Simulation summary

Q: What does transition-state theory on PBEsol give for a single Sn adatom at a close-packed step of V(110) (remark: the same calculation in r2SCAN+rVV10 missed its lab check on barriers; only a scale, as the barrier is under 3 kT)?
A: The rate per path of hopping on the terrace (100 °C) is 8.1e+10 s⁻¹, the rate per path of hopping on the terrace (250 °C) is 1.7e+11 s⁻¹ and the rate per path of hopping on the terrace (400 °C) is 2.5e+11 s⁻¹.

Task: estimate the transition-state theory on r2SCAN+rVV10 with PBEsol's prefactor result for a single Pt adatom at an A step (with a square microfacet) of Hf(0001) (remark: this method missed its lab check on barriers; the program warned about an electronic state; the slab's magnetism may be an artefact).
Answer: rate per path of hopping on the terrace (25 °C) 210000 s⁻¹, rate per path of hopping on the terrace (100 °C) 5.4e+06 s⁻¹, rate per path of hopping on the terrace (250 °C) 2.2e+08 s⁻¹ and rate per path of hopping on the terrace (400 °C) 1.7e+09 s⁻¹

Task: estimate the transition-state theory on PBEsol with r2SCAN+rVV10's prefactor result for a single Ta adatom at a close-packed step of Pt(100) (remark: the same calculation in r2SCAN+rVV10 missed its lab check on barriers; the adatom is metastable, as it's lower once it enters or rearranges the surface).
Answer: rate per path of hopping on the terrace (25 °C) 5.2e-23 s⁻¹, rate per path of hopping on the terrace (100 °C) 5e-16 s⁻¹, rate per path of hopping on the terrace (250 °C) 4.5e-08 s⁻¹ and rate per path of hopping on the terrace (400 °C) 0.0011 s⁻¹

Q: What does transition-state theory on RPBE with PBEsol's prefactor give for a single Sb adatom at a close-packed step of Rh(100) (remark: the same calculation in r2SCAN+rVV10 missed its lab check on barriers)?
A: The rate per path of hopping on the terrace (25 °C) is 0.00037 s⁻¹, the rate per path of hopping on the terrace (100 °C) is 0.57 s⁻¹, the rate per path of hopping on the terrace (250 °C) is 2400 s⁻¹ and the rate per path of hopping on the terrace (400 °C) is 250000 s⁻¹.

Task: estimate the transition-state theory on RPBE with r2SCAN+rVV10's prefactor result for a single Mg adatom at an A step (with a square microfacet) of Zn(0001) (remark: the same calculation in r2SCAN+rVV10 missed its lab check on barriers; the prefactor is assumed, and may be tenfold off; only a scale, as the barrier is under 3 kT).
Answer: rate per path of hopping on the terrace (25 °C) 1.9e+12 s⁻¹, rate per path of hopping on the terrace (100 °C) 2.1e+12 s⁻¹, rate per path of hopping on the terrace (250 °C) 2.4e+12 s⁻¹ and rate per path of hopping on the terrace (400 °C) 2.5e+12 s⁻¹

Q: What does transition-state theory on RPBE with PBEsol's prefactor give for a single Ag atom adsorbed at an A-type, square-microfaceted step of Zr(0001) (remark: the same calculation in r2SCAN+rVV10 missed its lab check on barriers; the slab's magnetism may be an artefact)?
A: The rate per path of hopping on the terrace (25 °C) is 5e+10 s⁻¹.

Task: estimate the transition-state theory on r2SCAN+rVV10 result for a single Al adatom at a B step (with a triangular microfacet) of Os(0001) (remark: this method missed its lab check on barriers).
Answer: rate per path of hopping on the terrace (25 °C) 7e+07 s⁻¹, rate per path of hopping on the terrace (100 °C) 6.4e+08 s⁻¹, rate per path of hopping on the terrace (250 °C) 8e+09 s⁻¹ and rate per path of hopping on the terrace (400 °C) 3.3e+10 s⁻¹

Q: What does transition-state theory on PBEsol with r2SCAN+rVV10's prefactor give for a single nickel adatom at the B-type step edge, with its triangular microfacet, on aluminum (111) (remark: the same calculation in r2SCAN+rVV10 missed its lab check on barriers; the adatom is metastable, as it's lower once it enters or rearranges the surface; only a scale, as the barrier is under 3 kT)?
A: The rate per path of hopping on the terrace (400 °C) is 2.1e+11 s⁻¹.